Q: What does r2SCAN+rVV10 give for Ba2UPuS6 (space group P2_1/c, no. 14)?
A: The magnetic polarization J is 0.25 T.

Q: What does r2SCAN give for GdPt2Sn (space group P6_3/mmc, no. 194)?
A: The magnetic polarization J is 1.02 T and the DOS spin polarization at E_F is -5 %.

Task: estimate the r2SCAN+rVV10 result for C12H12Cu3N8 (space group P-1, no. 2).
Answer: magnetic polarization J 0.034 T

Task: estimate the r2SCAN result for TiTaMn (space group Imma, no. 74).
Answer: magnetic polarization J 0.12 T and DOS spin polarization at E_F 34 %

Q: What does r2SCAN+rVV10 give for CeAcUS6 (space group P-31c, no. 163)?
A: The magnetic polarization J is 0.045 T.

Q: What does r2SCAN give for V2Ru3In (space group P4/mmm, no. 123)?
A: The magnetic polarization J is 0.10 T and the DOS spin polarization at E_F is 51 %.

Task: estimate the r2SCAN+rVV10 result for Pu3Br7Cl (space group P3m1, no. 156).
Answer: magnetic polarization J 0.48 T and DOS spin polarization at E_F 100 %

Q: What does r2SCAN give for Sc4CoBi (space group C2/c, no. 15)?
A: The magnetic polarization J is 0.020 T and the DOS spin polarization at E_F is -29 %.